formula & space group & functional & remark & Pugh ratio (K/G) & longitudinal speed of sound [km s⁻¹] & shear-wave speed c$_{s}$ [km s⁻¹] & Debye-averaged speed of sound [km s⁻¹] & characteristic Debye temperature Θ [K] & minimal lattice thermal conductivity (k$_{min}$) [W/mK] \\
\hline
Y2PtCu & Pmn21 & r²SCAN & metallic, and in good metals electrons carry most of the heat & 3.05 & 4.00 & 1.91 & 2.15 & 229 & 0.56 \\
Sr$_{8}$BiSb$_{5}$ & I-4 & r²SCAN+rVV10 & metallic, and in good metals electrons carry most of the heat & 1.97 & 3.43 & 1.89 & 2.10 & 191 & 0.37 \\